First-principles data

compound	symmetry	system	functional	remark	result
a-In-Zn-O (cation ratio In:Zn = 2:1)	-	O atom (bonded to 3 In and 1 Zn; 3.42 Å from the defect) at interstitial H (charge -1; as a hydroxyl; nearest metals Zn at 2.2 Å, In at 2.3 Å, In at 2.4 Å, In at 2.6 Å and Zn at 2.7 Å)	HSE06 on r²SCAN geometries	such values missed their lab check; a learned potential made the glass; it may ionize in a larger cell; metals trap two of the electrons, and in HSE06 such forms are almost never as stable as charge +1; includes a lasting rearrangement of the glass	C_Q (e²qQ/h) of ¹⁷O 2.57 MHz
reaction MoH2Cp2(g) + 2 SiHCl3(g) + 3 H2(g) → MoSi2(s) + CpH(g) + 3/2 C2H4(g) + C2H2(g) + 6 HCl(g)	-	-	ωB97M-V with measured sublimation enthalpies and rev-vdW-DF2's formation energy of the solid	this method missed its lab check	change in enthalpy on reaction, ΔH, at 298 K 4.65 eV
T-phase (P42/nmc) ZrO2 (001) film with 4 layers of metal ions and vacuum on both sides	-	indexed on a 3.6 × 3.6 × 5.2 Å cell, with 2 H2O taken up on each face per 26 Å² cell	r²SCAN+rVV10	not checked against measurements; it may have no barrier to the lower form; only metastable	σ_surf along the 5.08 Å cell vector (tension-positive convention) -0.48 N/m; diagonal component of the surface stress tensor perpendicular to the 5.08 Å lattice vector (tension taken as positive) -0.40 N/m; absolute shear surface stress along the 5.08 Å lattice vector 1.84 N/m
transition state of the gas-phase ligand exchange Ru(dmpd)2 + AlCl3 → Ru(dmpd)Cl + Al(dmpd)Cl2	-	singlet path, step 1 of 2; dmpd: 2,4-dimethylpentadienyl	ωB97X-D3(BJ)	-	Ru–C distance (bond broken in the reaction) 2.18 Å; ruthenium-carbon bond order from Mayer analysis for the bond that the reaction breaks 2.04; Al–Cl distance (bond broken in the reaction) 2.15 Å; aluminum-chlorine bond order from Mayer analysis for the bond that the reaction breaks 0.98; d(Ru–Cl) for the bond formed by the reaction 3.41 Å; bond order (Mayer) of the Ru–Cl bond formed on going from reactants to products 0.10
a-In-Zn-O (cation ratio In:Zn = 5:1)	-	Zn atom (bonded to 4 O at 1.93 to 1.99 Å), defect-free, quenched sample 3	LAK on r²SCAN geometries	such values missed their lab check; a learned potential made the glass	⁶⁷Zn NMR quadrupolar coupling parameter C_Q 19.1 MHz
TaC	Fm-3m	vacancy-mediated iron diffusion, on Ta's site, paired with a vacancy of Ta	PBEsol on r²SCAN geometries	-	Fe magnetic moment in the lowest-energy configuration 1.97 μ_B
amorphous 3:1:2 indium-gallium-zinc oxide	-	Zn atom (bonded to 4 O; 3.52 Å from the defect) at interstitial H (charge -1; as H on metal; nearest metals Zn at 1.7 Å, In at 1.8 Å, In at 2.8 Å, In at 2.8 Å and Ga at 3.4 Å)	r²SCAN	not checked against measurements; a learned potential made the glass; usually not the lowest form at this charge; without the cell's charged background, about 0.2 eV higher per unit of positive charge; with the core hole its sign may differ	ΔEB(Zn 1s, initial state) with respect to the pristine-film Zn average -0.28 eV; initial-state Zn 1s core-level binding energy shift relative to the same atom in the defect-free structure -0.08 eV
SnO2 with an amorphous structure	-	reaction Sn-O + CH3OH → Sn-OCH3 + H-O of one molecule with one Sn-O bond, at one 1.93 Å bond picked for a low transition state, with the attacked Sn bonded to 5 O, and the leaving O to 2 Sn at an angle of 141° to the bond	rev-vdW-DF2 on r²SCAN+rVV10 geometries	the same calculation in r2SCAN+rVV10 missed its lab check on reaction energies; a learned potential made the glass; other bonds change too; the search is unsure in glasses with a metal; the attacked bond doesn't fully break	energy of reaction from the separated gas molecule and glass, negative when energetically favored 1.29 eV
α-cristobalite SiO2(101) surface with 4.9 single silanol groups per nm²	-	band of the Hf-O stretch of O bonded to Hf and La (mixed with the motion of the slab's own bonds; one mode per cell) at the reacting site after the step La-O-H* + Hf(NMe2)4 → La-O-Hf(NMe2)3* + HNMe2 (earlier: LaCp3 binds at O-H and loses Cp as CpH, then H2O replaces the grafted group's Cp with OH, releasing CpH (twice)), 1.6 nm² cell	rev-vdW-DF2	such values missed their lab check in r2SCAN+rVV10; other bonds also changed, which the equation doesn't show; the product may have lower forms; less sure, as it couples to atoms that were held	harmonic vibrational frequency 712 cm⁻¹
Nb	Im-3m	H-O pair (interstitial H and interstitial O), 108-site supercell, 2.16 Å apart, sharing 3 host neighbours, H beside 4 Nb, O beside 6 Nb	r²SCAN	-	relaxation volume difference ΔΩ_rel (pair minus sum of isolated defects) 0.2 Å³; maximum host-atom displacement 0.41 Å; q_Bader(H) -0.64 e; minimum H-Nb distance 1.83 Å; q_Bader(O) -1.35 e; minimum O-Nb distance 2.03 Å
aqueous reaction in which H3PO4 breaks the Sn-O bond of the Sn(CH3)(OH)2-OSn(OH)2CH3 cluster (a model for a tin-oxo metal oxide resist)	-	3 further explicit waters, etchant at 1 mol/L, an alternative to the lowest path found, a path on which the metal first binds the new group	LC-ωPBE-D3(BJ)/SMD//B3LYP-D4	this method missed its lab check; rough, as a constrained structure stands in for a saddle; the metal has fewer neighbors than in many solids, so may react far more easily than its film; the metal may hold too few waters; ωB97M-V's barriers on metals are below measured ones; forms with a further bridge, which can be much lower, were left out	largest free energy barrier at 25 °C measured from the reactants or any preceding minimum 28.2 kJ mol⁻¹
gaseous AsH(NEtMe)2	-	name: bis(ethylmethylamino)arsine	ωB97M-V//ωB97X-D3(BJ)	the ion is at best metastable	As 4p AO contribution to the excess-electron MO (optimized anion) 57 %; N 2p AO contribution to the excess-electron MO (optimized anion) 28 %; H 1s AO contribution to the excess-electron MO (optimized anion) 5 %; proportion of the additional electron's orbital in the relaxed negative ion not described by the free atoms' occupied shells 5 %; r_rms of the extra electron's orbital in the relaxed anion 2.2 Å
a-Ga-Zn-O (cation ratio Ga:Zn = 1:5)	-	O atom (neighbours Zn at 1.97 Å (which has 3 O), Zn at 1.98 Å (4 O), Zn at 1.98 Å (3 O), Zn at 1.98 Å (4 O); 2.65 Å from the defect) at an O vacancy (charge 0; the missing O was bonded to 4 Zn; nearest metals Zn at 1.5 Å, Zn at 1.8 Å, Zn at 1.9 Å, Zn at 2.5 Å and Zn at 3.3 Å)	LAK ΔSCF on r²SCAN geometries	not checked against measurements; a learned potential made the glass	ΔEB(O 1s) with respect to the pristine-film O average -0.18 eV
clean Au(111)	-	ordered monolayer of the carboxylic acid C8H8O2 (R-COOH → RCOO* + ½ H2, R = benzyl), 3.43 molecules per nm², 1 per cell	rev-vdW-DF2	this kind of calculation missed its lab check; without the herringbone reconstruction	monolayer thickness (top atom of the uncoated surface to top atom of the molecules, excluding H) 6.4 Å
bare Rh(111)	-	reaction Ta(NMe2)5 → Ta(NMe2)4* + NMe2* (dissociative adsorption), 0.99 nm² cell	r²SCAN+rVV10	crowded by its periodic images; r2SCAN+rVV10's magnetism here may be an artefact	ZPE correction to the activation barrier, relative to the adsorbed state -0.03 eV; zero-point energy correction to the transition-state energy relative to the separated reactants -0.06 eV
zinc-blende CdS	F-43m	Pt on Cd's site	r²SCAN	the spin is unsure	no. of unpaired e⁻ (charge 0) 2; no. of unpaired e⁻ (charge -1) 1; local magnetic moment on the Pt atom in charge state 0, within its PAW sphere 0.99 μ_B; local magnetic moment on the Pt atom in charge state -1, within its PAW sphere 0.53 μ_B
Nb4N3	I4/mmm	O trapped at a vacancy of Nb, the lowest of the inequivalent Nb sites, O next to 5 Nb, host N displaced off the lattice sites	r²SCAN	-	q_Bader(O) -1.36 e; QTAIM atomic basin volume of O 10.9 Å³
the product complex of the gas-phase protolysis SiF3OCH3 + CH3OH → SiF2(OCH3)2 + HF	-	singlet	ωB97X-D3(BJ)	-	d(H–F) for the bond formed by the reaction 0.95 Å; bond order (Mayer) of the H–F bond formed on going from reactants to products 0.93
O vacancy in amorphous In-Ga-Sn-Zn oxide (In:Ga:Sn:Zn = 2:1:1:2)	-	mean over sites, Fermi level at the conduction band minimum, against ½O2	HISS	a learned potential made the glass; not checked against measurements	ΔEf (charge +2) 3.87 eV
solid Fe(C17H29)(C17H23) (C17H29 has SMILES CC(C)(C)c1cc(C(C)(C)C)[c-](C(C)(C)C)c1, C17H23 has SMILES CC(C)(C)c1c[c-](C(C)(C)C)c2ccccc12)	-	molecular crystal, space group P21/c, 4 formula units per primitive cell	rev-vdW-DF2	-	Fe-C bond length (avg.) 2.088 Å; shortest H···H contact between neighboring molecules 2.04 Å; intermolecular d_min(C···H) 2.76 Å; shortest C···C contact between neighboring molecules 3.54 Å
Ti substituting for Ni at the Σ3 (111)[1-10] symmetric tilt grain boundary in CsCl-type NiAl	-	3.52 solute atoms per nm²	PBEsol + Landauer transport	the same calculation in r2SCAN missed its lab check on pure metals' clean boundaries; the solute changed the boundary's structure; may not be converged	change in specific resistance relative to the clean grain boundary 0.929 fΩ m²; specific resistance 1.61 fΩ m²; average electron reflection coefficient 63.5 %; G/A (Landauer) 0.3951 ×10¹⁵ S/m²
HfO2	Pca21	interstitial O next to interstitial O, charge +1, spin 1/2, about C1 symmetry, nucleus: Hf with 8 O at 1.99 to 2.28 Å, 2.97 Å from the atom with the most spin	DD-PBE0 on HSE06 geometries	this charge is never the stable one; the electron may be partly the host's own	Voronoi atomic spin population ρ 0.001 electrons
clean β-Si3N4(10-10) surface	-	Si atom (in C3H9Si; bonded to 3 C, and to N of the surface) of reacted SiMe3Cl (split into C3H9Si (on N) and Cl (on Si)), coverage 0.76 per nm²	r²SCAN+rVV10	other products may be lower	d_min(Si–C) 1.86 Å; maximum Si–C bond length 1.88 Å; bond length between adsorbate Si and surface N 1.80 Å; z − z(top heavy atom of the adsorbate-free surface) 1.8 Å
gaseous PtCp2	-	name: bis(cyclopentadienyl)platinum	B2GP-PLYP-D3(BJ)//ωB97X-D3(BJ)	this method's mean absolute error is over its lab check's limit	adiabatic ionization potential 5.97 eV